Calculated properties

InTaSeS (space group P3m1) by DFT (PBEsol) -> square-wire resistivity ρ (w = 8 nm, T = 300 K) 61.8 μΩ cm
beta′-AgZn (space group Pm-3m) by DFT (PBEsol) -> square-wire resistivity ρ (w = 8 nm, T = 300 K) 14.0 μΩ cm
Sr2Hg2I (space group P63/mmc) by DFT (PBEsol) -> square-wire resistivity ρ (w = 8 nm, T = 300 K) 50.0 μΩ cm
BiLiPd (space group F-43m) by DFT (PBEsol) -> square-wire resistivity ρ (w = 8 nm, T = 300 K) 24.7 μΩ cm
Li₅BCH₂ (space group P-6m2) by DFT (PBEsol) -> square-wire resistivity ρ (w = 8 nm, T = 300 K) 25.5 μΩ cm
Ga₃V (space group I4/mmm) by DFT (PBEsol) -> square-wire resistivity ρ (w = 8 nm, T = 300 K) 56.8 μΩ cm
Cu₃SSe₂ (space group Amm2) by DFT (PBEsol) -> square-wire resistivity ρ (w = 8 nm, T = 300 K) 32.1 μΩ cm
As₄CaTh₃ (space group Pm-3m) by DFT (PBEsol) -> square-wire resistivity ρ (w = 8 nm, T = 300 K) 28.8 μΩ cm
Ca₃Cd₄Na (space group P4/mmm) by DFT (PBEsol) -> square-wire resistivity ρ (w = 8 nm, T = 300 K) 29.1 μΩ cm
Hf3Te2 (space group I4/mmm) by DFT (PBEsol) -> square-wire resistivity ρ (w = 8 nm, T = 300 K) 66.0 μΩ cm
Au₂NaNb₃ (space group P4/mmm) by DFT (PBEsol) -> square-wire resistivity ρ (w = 8 nm, T = 300 K) 37.6 μΩ cm
LiNi₄Sn₅ (space group P-6m2) by DFT (PBEsol) -> square-wire resistivity ρ (w = 8 nm, T = 300 K) 13.4 μΩ cm